{"compound": "SnZnS2", "space_group": "P-3m1", "method": "DFT (PBEsol)", "density [g/cm³]": 5.221, "mean distance to the nearest neighbour [Å]": 2.632, "lattice constant a [Å]": 3.730, "lattice constant c [Å]": 6.553, "mean distance from the Zn site to its 12 nearest neighbours [Å]": 3.064}